freestanding Hf0.5Zr0.5O2 membrane with (001) faces and 6 cation layers, derived from the monoclinic P21/c polymorph, layered Hf/Zr ordering, 4 adsorbed H2O per face, 27 Å² surface cell; one-shot HSE06 on r2SCAN+rVV10 orbitals and geometries (remark: not checked against measurements; some molecules are loosely bound and turn easily; sensitive to the arrangement of H; the k-mesh can miss a band edge); surface ionization potential on the side where the vacuum level lies higher 7.58 eV; ionization energy (IE) on the side with the lower vacuum energy 6.14 eV; electron affinity χ on the side with the higher vacuum level 2.21 eV; electron affinity (EA) on the lower-vacuum-level side 0.78 eV; calculated band gap (counting any surface states) 5.37 eV
aluminum-doped Hf0.5Zr0.5O2 in the polar Pca2_1 phase, Al on 12.5% of cation sites with compensating V_O on 3.12% of O sites, (001) layer strained biaxially by 0%, random alloy modelled by a single Hf14Zr14Al4O62 SQS, no domain walls, long axis as 1 and polarization direction as 3, fluorite taken as the nonpolar reference; DFT (PBEsol) (remark: not checked against measurements; the polar phase is strongly distorted; a more distorted form of the stress-free polar phase is lower; linear only in small strains); stress-form piezoelectric constant (e33) -7.35 C m⁻²; stress-form piezoelectric constant (e31) -0.67 C m⁻²; stress-form piezoelectric constant (e32) -5.28 C m⁻²; stress-form piezoelectric constant (e15) 0.23 C m⁻²; stress-form piezoelectric constant (e24) 0.77 C m⁻²
CH3NH adsorbed on Si-terminated NiSi2(111); optB88-vdW//rev-vdW-DF2 (remark: the same calculation in rev-vdW-DF2 missed its lab check); energy of formation from CH4(g), NH3(g) and H2(g) -0.02 eV
gas-phase dissociative attachment (e + SiO(OH)2 → OH⁻ + SiO(OH)); B2GP-PLYP-D3(BJ)//ωB97X-D3(BJ) (remark: not checked against measurements); thermochemical threshold at 0 K 3.62 eV
yttrium-doped Hf0.5Zr0.5O2 in the polar Pca2_1 phase, Y on 12.5% of cation sites with compensating V_O on 3.12% of O sites, (111) layer biaxially strained by -2%, one Hf14Zr14Y4O62 quasirandom cell, no configurational averaging; DFT (PBEsol) (remark: not checked against measurements); a-axis lattice parameter 5.198 Å; unit-cell dimension along the b axis 5.048 Å; cell parameter c 5.105 Å
N2(a) → 2 N(a) over Mo(111); harmonic transition-state theory on r2SCAN+rVV10//rev-vdW-DF2 (remark: the same calculation in rev-vdW-DF2 missed its lab check on barriers); base-10 logarithm of the forward reaction rate constant in s⁻¹ at 200 °C 11.0; base-10 logarithm of the forward reaction rate constant in s⁻¹ at 300 °C 11.4; base-10 logarithm of the forward reaction rate constant in s⁻¹ at 400 °C 11.7; log10(k_rev/s⁻¹) at 300 °C, per site at unit coverages -4.1; log10 γ at 300 °C, γ = reaction probability per gas-surface collision 0.0
α-quartz silicon dioxide, Ge dopant on a Si site paired with a S dopant on an O site (Ge_Si–S_O), charge 0, atom: O with 1 Si at 1.62 Å and 1 Ge at 1.74 Å, 1.7 Å from the defect; DFT (r2SCAN); ground-state Bader charge of O -1.45 e; defect-induced change in the Bader charge on oxygen 0.18 e
α-Al2O3 (R-3c), Sn on Al's site, charge 0, spin 1/2, about C3 symmetry, nucleus: Sn with 6 O at 2.07 to 2.21 Å, part of the defect and with the most spin; r2SCAN on HSE06 geometries (remark: this charge is never the stable one); integrated spin magnetization in the atom's Voronoi volume 0.399 electrons
near-interface oxygen vacancy in a-La2O3/a-SiO2, 6.1 Å into the amorphous La2O3 from interface 1, total charge +1, reaction: H in the O vacancy → the vacancy + H on a nearby anion; r2SCAN + harmonic transition-state theory (remark: one path at one site in one model; a lower spin state wasn't relaxed; only H's modes are counted; no tunnelling; not checked against measurements); ratio of forward rate constants for H and D, k_f(H)/k_f(D), at 125 °C 1.3; ratio of forward rate constants for H and D, k_f(H)/k_f(D), at 400 °C 1.4; k_r,H/k_r,D at 125 °C 4.6; k_r,H/k_r,D at 400 °C 2.6
clean ruthenium (0001) surface, HfCl4 adsorbed on a full inhibitor layer of pyridine (bound by pyridine → pyridine*; 2.5 per nm²), supercell area of 1.57 nm²; transition-state theory on optB88-vdW//r2SCAN+rVV10 (remark: not checked against measurements; the inhibitors move aside, over an unknown barrier; with estimated vibrations); activation energy for molecular desorption from the Arrhenius equation at 250 °C 1.10 eV; base-10 logarithm of the rate constant for desorption of the intact molecule in s⁻¹ at 150 °C 4.5; base-10 logarithm of the rate constant for desorption of the intact molecule in s⁻¹ at 250 °C 7.0; base-10 logarithm of the rate constant for desorption of the intact molecule in s⁻¹ at 350 °C 8.7
gas-phase reaction Mo(MeCp)(CO)2(NO) + H2 → MoH(CO)2(NO) + MeCpH; ωB97M(2)//PBE0-D3(BJ) (remark: not checked against measurements); ΔH_rxn at 298 K 333.4 kJ/mol
HCl adsorbed on Si-terminated CoSi2(111); detailed balance with unit sticking on r2SCAN+rVV10//rev-vdW-DF2 (remark: the same calculation in rev-vdW-DF2 missed its lab check on binding energies); desorption rate constant at 200 °C, log10(k/s⁻¹) 12.0; desorption rate constant at 300 °C, log10(k/s⁻¹) 12.3; desorption rate constant at 400 °C, log10(k/s⁻¹) 12.5
cubic Au (gold) (Fm-3m), zinc replacing gold at the intrinsic stacking fault on the (111) plane; r2SCAN (VASP); relaxation volume Ω_rel in the bulk-like region distant from the fault -3.0 Å3
bare Co(0001), HfCl4 adsorbed on a full inhibitor layer of acetylacetone (enol) (bound by Hacac → C5H7O2* + ½ H2; 2.7 per nm²), 1.47 nm² cell; transition-state theory on r2SCAN+rVV10 (remark: not checked against measurements; with estimated vibrations); base-10 logarithm of the rate constant for desorption of the intact molecule in s⁻¹ at 150 °C 12.5
orthorhombic Ta3N5 (tritantalum pentanitride) (Cmcm), F in an interstitial position (F_i); r2SCAN with HSE06 band edges (remark: a lower state may be missing; a further charge may be stable); q_min (lowest stable charge state) -1 e
antipolar Pbca-Hf0.5Zr0.5O2 with 6.25% of the host cations replaced by erbium and 1.56% of the oxygen sites left vacant to compensate, zero pressure, one Hf15Zr15Er2O63 SQS; r2SCAN+rVV10; cell volume per cation 33.61 Å3
electron-induced dipolar dissociation of gaseous CHFCl2 into H⁻ and CFCl2⁺; B2GP-PLYP-D3(BJ)//ωB97X-D3(BJ) (remark: not checked against measurements); thermochemical threshold at 0 K 11.70 eV
aqueous cleavage of the Si-Si bond of SiH-Si across the dimer of a nine-atom cage cut from Si(100) and capped with H (a cluster model of silicon) by HF, 3 additional explicit water molecules, 1 M etchant, direct pathway without adduct formation; LC-ωPBE-D3(BJ)/SMD//B3LYP-D4 (remark: this method missed its lab check; the change with temperature is unreliable; rough, as its top isn't a saddle); log10(k_Eyring/s⁻¹) per bond at 80 °C with 1 mol/L etchant -5.7
gaseous HfBr, name: hafnium monobromide; ωB97M-V//ωB97X-D3(BJ) (remark: not checked against measurements; includes a large, rough spin-orbit shift; spin-contaminated); vertical IP 7.06 eV; adiabatic IP 6.93 eV
cubic ZrOs (Pm-3m), r²SCAN geometry; PBEsol + Boltzmann transport with a constant relaxation time (remark: the same calculation in r2SCAN missed its lab check on Hall coefficients for a constant mean free path); initial slope dρ_H/dB of the ordinary Hall resistivity at 295 K (negative if electron-like) 4.65 ×10⁻¹⁰ m³/C
low-density amorphous structure of InGaZnO4 at 4.75 grams per cubic centimetre, Ga atom (bonded to 5 O; to 4 O without the defect; 3.92 Å from the defect) at an O vacancy holding two H (charge 0; as two H on metals; the missing O was bonded to 2 In and 1 Ga; nearest metals Ga at 1.7 Å, In at 2.0 Å, In at 2.4 Å, Ga at 3.3 Å and Zn at 3.8 Å); DFT (r2SCAN) (remark: such values missed their lab check; a learned potential made the glass); ⁷¹Ga quadrupole coupling constant (C_Q) 10.0 MHz; η (EFG) 0.80
Al-doped wurtzite Zn0.67Mg0.33O with Al on 4.17% of cation sites and charge-compensating vacancies on 2.08% of cation sites, no applied stress, one SQS realization with cell contents Zn29Mg16Al2O48, uniformly poled (one domain); DFT (PBEsol) (remark: not checked against measurements); C11 190 GPa; C12 109 GPa; C13 95 GPa; C33 176 GPa; C44 40 GPa
single Pt atom on suspended single-layer 1T-HfSe2 with one V_Se in the top face; RPBE on r2SCAN+rVV10 geometries (remark: the same calculation in r2SCAN+rVV10 missed its lab check); binding energy at the most stable site, relative to the free atom (positive = bound) 6.19 eV; transition-state energy for penetration relative to the free atom -3.95 eV; ΔE at the most stable site, relative to an adatom on the defect-free sheet -2.51 eV; transition-state energy for passing through the sheet, relative to an adatom on the pristine sheet -0.26 eV
the aqueous cleavage of the Si-H bond of SiF3-H by F⁻, 3 further explicit waters, etchant at 1 mol/L, associative path; PBE0-D3(BJ)/SMD//B3LYP-D4 (remark: this method missed its lab check); Gibbs free energy of the reactant complex relative to the separated reactants at 25 °C 31.3 kJ/mol; Gibbs free energy of the first intermediate (adduct) relative to the separated reactants at 25 °C -27.7 kJ/mol; G(TS2) − ΣG(isolated reactants) for the Si–O bond-forming step at 25 °C -8.3 kJ/mol; relative free energy at 25 °C of the adduct formed as the second intermediate, with the sum of the isolated reactants set to zero -12.4 kJ/mol; Gibbs energy of the third transition state relative to the separated reactants (Si-H breaks and 3 H transfers, 25 °C) 38.5 kJ/mol; Gibbs free energy of the product complex relative to the separated reactants at 25 °C -107.7 kJ/mol